Simulation summary

Co2Ni3Cu3 [P4mm, No. 99], +2% biaxial strain in the (110) plane, other dimensions held | SevenNet-0 (machine-learned potential) | energy relative to the unstrained cell: 9.546 meV/atom | mean in-plane stress, positive in tension: 6.444 GPa
KRbSn2O3 [R-3m, No. 166], +1.6% biaxial strain in the (0001) plane, other dimensions held | PET-MAD-S 1.6 (machine-learned potential) | energy relative to the unstrained cell: 3.612 meV/atom | mean in-plane stress, positive in tension: 1.548 GPa
Fe3NiB4 [Pmn2_1, No. 31], +1.5% biaxial strain in the (100) plane | GGA-PBEsol (remark: doubtful) | energy relative to the unstrained cell: 4.628 meV/atom
ZrNbO4 [P-4m2], +1.5% biaxial strain in the (001) plane, other dimensions held | PET-MAD-S 1.6 (machine-learned potential) | energy relative to the unstrained cell: 9.234 meV/atom | mean in-plane stress, positive in tension: 8.903 GPa
Y6CoBr10 [P-1, No. 2], -2% uniaxial strain along [100] | PET-OMat-S (machine-learned potential) | energy relative to the unstrained cell: 1.702 meV/atom | uniaxial stress, positive in tension: -0.813 GPa
BiSb3S3Te3 [R3m, No. 160], -1% uniaxial strain along [100] | PBE+D3(BJ) | energy relative to the unstrained cell: 0.461 meV/atom | uniaxial stress, positive in tension: -0.548 GPa
BaPbTi2O6 [Amm2, No. 38], +0.75% biaxial strain in the (001) plane | GGA-PBEsol | energy relative to the unstrained cell: 1.316 meV/atom | mean in-plane stress, positive in tension: 2.478 GPa
Cd2ZnSTe2 [Imm2], +1% biaxial strain in the (001) plane | PET-OMat-S+D3(BJ) (machine-learned potential) | energy relative to the unstrained cell: 0.896 meV/atom | mean in-plane stress, positive in tension: 0.471 GPa
Si4C [Cm, No. 8], +0.5% biaxial strain in the (0001) plane | Tersoff (force field) | energy relative to the unstrained cell: 0.597 meV/atom | mean in-plane stress, positive in tension: 1.200 GPa
HfZr3O8 [Amm2], +1.5% biaxial strain in the (001) plane, other dimensions held | DFT-LDA (remark: doubtful: it includes the strain energy of another functional's geometry) | energy relative to the unstrained cell: 36.70 meV/atom
orthorhombic BaTiO3, -1.6% uniaxial strain along [100] | PET-MAD-S 1.6 (machine-learned potential) | energy relative to the unstrained cell: 2.138 meV/atom | uniaxial stress, positive in tension: -3.254 GPa
ordered Mn3Sn0.5Ge0.5 [P4/mmm, No. 123], +1% uniaxial strain along [100] | SevenNet-l3i5 (machine-learned potential) (remark: not the ground state) | energy relative to the unstrained cell: 0.599 meV/atom | uniaxial stress, positive in tension: 1.394 GPa
CoNiSi2 [Pmc21], -1.6% biaxial strain in the (001) plane | GFN1-xTB (tight binding) | energy relative to the unstrained cell: 3.124 meV/atom | mean in-plane stress, positive in tension: -2.314 GPa
FeCoO2 [P3m1], +1.5% uniaxial strain along [0001], other dimensions held | MACE-MPA-0 (machine-learned potential) | energy relative to the unstrained cell: 2.237 meV/atom | uniaxial stress, positive in tension: 4.488 GPa
rutile SnO2 [P42/mnm], +0.75% biaxial strain in the (110) plane | PET-MAD-S 1.6+D3(BJ) (machine-learned potential) | energy relative to the unstrained cell: 2.129 meV/atom | mean in-plane stress, positive in tension: 3.822 GPa
CdZn3S2Se2 [R3m, No. 160], +2.4% biaxial strain in the (11-20) plane | MACE-MPA-0 (machine-learned potential) | energy relative to the unstrained cell: 8.761 meV/atom | mean in-plane stress, positive in tension: 2.446 GPa
WMoSe3Te [P3m1, No. 156], -2.25% uniaxial strain along [1-100], other dimensions held | PET-OMat-S+D3(BJ) (machine-learned potential) | energy relative to the unstrained cell: 5.898 meV/atom | uniaxial stress, positive in tension: -4.083 GPa
TiVO4 [I-4m2, No. 119], -1% biaxial strain in the (110) plane | SevenNet-l3i5 (machine-learned potential) | energy relative to the unstrained cell: 1.156 meV/atom | mean in-plane stress, positive in tension: -1.652 GPa
GeSi2O6 [C2, No. 5], +1.2% uniaxial strain along [001] | GGA-PBEsol | energy relative to the unstrained cell: 0.484 meV/atom | uniaxial stress, positive in tension: 1.052 GPa
rocksalt AgCl, +3.38% shear strain between [110] and [001] | GFN1-xTB (tight binding) | energy relative to the unstrained cell: 0.197 meV/atom | shear stress: 0.086 GPa
PbB2GeO6 [R-3], -1.5% biaxial strain in the (0001) plane | GGA-PBE | energy relative to the unstrained cell: 4.145 meV/atom | mean in-plane stress, positive in tension: -3.803 GPa
orthorhombic tridymite (SiO2) [C222_1, No. 20], +2% uniaxial strain along [001], other dimensions held | Tersoff (force field) | energy relative to the unstrained cell: 1.145 meV/atom | uniaxial stress, positive in tension: 1.170 GPa
cubic Cs3AlF6 [Fm-3m, No. 225], +2% uniaxial strain along [111], other dimensions held | GGA-PBEsol | energy relative to the unstrained cell: 0.892 meV/atom | uniaxial stress, positive in tension: 0.660 GPa
Si3C2Ge [Cm], +1.5% biaxial strain in the (001) plane | GFN1-xTB (tight binding) | energy relative to the unstrained cell: 5.147 meV/atom | mean in-plane stress, positive in tension: 3.733 GPa